Calculated properties

* δ-TiCu [P4/mmm]: HSE (remark: doubtful: the cells may be in different spin or electronic states, so their differences needn't come from the stated change) density of states within about 0.4 eV of the Fermi level 0.924 states/eV per atom
* monoclinic MgAgS₂O₆ [C2/m]: r²SCAN density of states within about 0.4 eV of the Fermi level 0.251 states/eV per atom, highest zone-centre vibration of the computed cell 1116 cm⁻¹
* orthorhombic Sc₃Zr₂TiCo₆ [Cmmm], (001) in-plane biaxial strain of +1.2%: GGA-PBEsol density of states within about 0.4 eV of the Fermi level 0.795 states/eV per atom, spin polarisation near the Fermi level 5.00 %, largest spin moment on one atom 0.570 μB, energy relative to the unstrained cell 2.852 meV/atom, mean in-plane stress, positive in tension 2.883 GPa
* orthorhombic EuMg₂Au [Cmcm]: PBEsol+U density of states within about 0.4 eV of the Fermi level 0.529 states/eV per atom, spin polarisation near the Fermi level 5.18 %, largest spin moment on one atom 6.762 μB
* TaNb2Si3C6 [P3m1], on the lattice of TaTi2Si3C6: vdW-DF2 density of states within about 0.4 eV of the Fermi level 0.308 states/eV per atom
* hexagonal Ti₆MoAlC₄ [P6̄m2]: HISS density of states within about 0.4 eV of the Fermi level 0.342 states/eV per atom
* monoclinic CaLa₂Co₂ [P2/m]: r²SCAN density of states within about 0.4 eV of the Fermi level 1.171 states/eV per atom, highest zone-centre vibration of the computed cell 213.7 cm⁻¹
* AlB2-type hafnium diboride [P6/mmm]: HISS density of states within about 0.4 eV of the Fermi level 0.084 states/eV per atom